Si(010) [No. 11], 5.8 Å film, hydrogen-capped by HSE -> ionization potential 5.7 eV
MgCdHg3S5 [R3m], (11-20) surface, 6.2 Å film by GGA-PBEsol -> ionization potential 5.7 eV
NaMgSb(001) [No. 129], 7.6 Å film by DFT-LDA -> ionization potential 3.4 eV
NaPSe$_3$(100) [No. 2], 11.8 Å film by r²SCAN -> ionization potential 5.8 eV
Sn$_3$ZnO$_4$ [No. 38], ultrathin sheet, 2 layers by r²SCAN+D3(BJ) (remark: doubtful) -> ionization potential 4.4 eV
Cs$_3$K$_2$AuAs$_2$(11$\bar{2}$0) [No. 166], 6.0 Å film by r²SCAN -> ionization potential 1.5 eV
Sc2S2Te [Immm], (010) surface, 10.1 Å film by HSE -> ionization potential 6.0 eV
RbCrVCl$_6$, (11$\bar{2}$0) surface slab, about 9 Å thick, with Br for the outermost Cl by HSE -> ionization potential 5.8 eV
Ga6P5As [P31m], (10-10) surface, 17.4 Å film by GGA-PBEsol -> ionization potential 5.2 eV
SnPtS$_3$Se [No. 8], ultrathin sheet, 3 layers by HISS+SOC (remark: doubtful) -> ionization potential 7.1 eV
VOF(001) [No. 92], 7.6 Å film by HSE -> ionization potential 5.1 eV
RbBrF6 [R-3m], (11-20) surface, 11.7 Å film by r²SCAN -> ionization potential 8.5 eV
La$_2$Ni$_2$O$_5$(110) [No. 84], 9.3 Å film by GGA-PBEsol -> ionization potential 2.7 eV
ordered PbS$_{0.8}$Se$_{0.2}$(110) [No. 87], 13.3 Å film by SCAN+rVV10 -> ionization potential 4.8 eV
LiTlSe$_2$(110) [No. 122], 4.2 Å film by WC -> ionization potential 5.8 eV
K$_2$CdSnS$_4$(100) [No. 5], 10.6 Å film by r²SCAN+D3(BJ) -> ionization potential 6.0 eV
ordered BiOBr$_{0.5}$I$_{0.5}$, neutral I on the Br site in a sheet, 24-atom cell by GGA-PBEsol (remark: doubtful) -> ionization potential 6.4 eV
Sn$_2$PtS$_5$Se [No. 8], ultrathin sheet, 2 layers by HISS (remark: doubtful) -> ionization potential 6.9 eV
InS, ultrathin sheet by DFT-LDA -> ionization potential 6.5 eV
GaAl$_2$As$_3$(100) [No. 31], 10.0 Å film by HSE -> ionization potential 5.7 eV
NaTaN$_2$(110) [No. 122], 3.8 Å film by HSE -> ionization potential 4.5 eV
CoPTe(010) [No. 29], 17.4 Å film by TM -> ionization potential 4.9 eV
Sr2GeO4 [Fddd], (010) surface, 13.0 Å film by OFR2 -> ionization potential 5.1 eV
BaPdCl$_4$(010) [No. 60], 6.2 Å film by HISS -> ionization potential 7.7 eV
VNbO$_4$(001) [No. 13], 10.0 Å film by v2-sregTM -> ionization potential 4.9 eV
CdSnS$_2$(11$\bar{2}$0) [No. 186], 6.0 Å film by HISS -> ionization potential 5.7 eV
ZrGeSeTe$_3$ [No. 36], ultrathin sheet, 1 layer by HISS+SOC -> ionization potential 5.3 eV
Hf$_2$Pt$_3$S$_7$Se$_3$, neutral Pt on the Hf site (next to 1 S and 5 Se) in a sheet, 30-atom cell by HISS+SOC (remark: doubtful) -> ionization potential 6.4 eV
SnPt$_2$O$_6$ [No. 12], ultrathin sheet, 2 layers by GGA-PBEsol -> ionization potential 6.8 eV
KLi$_2$Sb(100) [No. 59], 14.2 Å film by HISS+SOC -> ionization potential 4.1 eV
ordered ZnSe$_{0.6}$Te$_{0.4}$(11$\bar{2}$0) [No. 160], 8.2 Å film by BLYP -> ionization potential 5.2 eV
BeHg$_4$Te$_5$, (010) surface slab, about 9 Å thick (on the ordered crystal's own axes) by GGA-PBEsol -> ionization potential 5.0 eV